amorphous-phase InGaZnO4, O atom (of a hydroxyl; neighbours Ga at 1.87 Å (which has 5 O), In at 2.09 Å (6 O); H at 0.995 Å; 1.0 Å from the defect) at an O vacancy holding two H (charge +2; as one H on metal and a hydroxyl; the missing O was bonded to 2 In, 1 Ga and 1 Zn; nearest metals In at 2.0 Å, Zn at 2.1 Å, Ga at 2.3 Å, In at 2.8 Å and Zn at 3.2 Å)
functional: r²SCAN
remark: such values missed their lab check; a learned potential made the glass
¹⁷O quadrupole coupling C_Q (eQV_zz/h): 5.99 MHz
η (EFG): 0.63